Computed values

ωB97M-V//ωB97X-D3(BJ) gives the gas-phase F-loss channel [CHF2Br]⁺ → [CHFBr]⁺ + F (remark: not checked against measurements) a 0 K dissociation energy of 2.41 eV. ωB97M-V//ωB97X-D3(BJ) gives the gas-phase dissociation GaMe2Ph⁻ → GaMe2 + Ph⁻ (remark: not checked against measurements) a 0 K dissociation energy of 2.68 eV. ωB97M-V//ωB97X-D3(BJ) predicts that the gas-phase dissociation Ta(NMe2)3⁺ → Ta(NMe2)2 + NMe2⁺ (remark: not checked against measurements; a ground state's spin is unsure; the ion is taken intact, though it has a lower isomer) has a 0 K dissociation energy of 7.51 eV. ωB97M-V//ωB97X-D3(BJ) predicts that the gas-phase dissociation ZrCpH2⁻ → ZrH2 + Cp⁻ (remark: not checked against measurements) has a 0 K dissociation energy of 3.58 eV. ωB97M-V//ωB97X-D3(BJ) gives the gas-phase dissociation RhOBr2⁺ → RhBr2 + O⁺ (remark: not checked against measurements) a 0 K dissociation energy of 6.87 eV. ωB97M-V//ωB97X-D3(BJ) predicts that the gas-phase dissociation EtCHO⁺ → CH3CHCHO⁺ + H (parent molecule: propanal) (remark: not checked against measurements) has a 0 K dissociation energy of 2.60 eV. ωB97M-V//ωB97X-D3(BJ) predicts that BFCl⁺ → F⁺ + BCl in the gas phase (remark: not checked against measurements) has a 0 K dissociation energy of 15.00 eV. ωB97M-V//ωB97X-D3(BJ) predicts that the gas-phase O-loss channel [MoO2]⁺ → [MoO]⁺ + O (remark: not checked against measurements; a ground state's spin is unsure) has a 0 K dissociation energy of 5.15 eV. ωB97M-V//ωB97X-D3(BJ) predicts that the gas-phase dissociation RhCp(N2)⁻ → Rh(N2)⁻ + Cp (remark: not checked against measurements) has a 0 K dissociation energy of 3.56 eV. ωB97M-V//ωB97X-D3(BJ) predicts that the gas-phase dissociation SiHF2⁺ → SiHF⁺ + F (remark: not checked against measurements) has a 0 K dissociation energy of 6.22 eV. ωB97M-V//ωB97X-D3(BJ) gives the gas-phase dissociation HfH(NMe2)3⁻ → HfH(NMe2)2 + NMe2⁻ (remark: not checked against measurements; more diffuse functions might bind the anion more; the ion is at best metastable) a 0 K dissociation energy of 3.17 eV. ωB97M-V//ωB97X-D3(BJ) predicts that the gas-phase dissociation P(NMe2)2⁻ → P(NMe2)⁻ + NMe2 (remark: not checked against measurements) has a 0 K dissociation energy of 2.75 eV. ωB97M-V//ωB97X-D3(BJ) gives the gas-phase dissociation SnCl(NMe2)⁻ → Sn(NMe2) + Cl⁻ (remark: not checked against measurements) a 0 K dissociation energy of 1.43 eV. ωB97M-V//ωB97X-D3(BJ) gives the gas-phase dissociation CoClBr⁺ → CoCl⁺ + Br (remark: not checked against measurements) a 0 K dissociation energy of 1.64 eV. ωB97M-V//ωB97X-D3(BJ) gives the gas-phase dissociation ZnEt(SiMe3)⁺ → ZnEt + SiMe3⁺ (remark: not checked against measurements) a 0 K dissociation energy of 1.47 eV. ωB97M-V//ωB97X-D3(BJ) gives the gas-phase Cl-loss channel [PbCl3]⁺ → [PbCl2]⁺ + Cl (remark: not checked against measurements) a 0 K dissociation energy of 1.84 eV.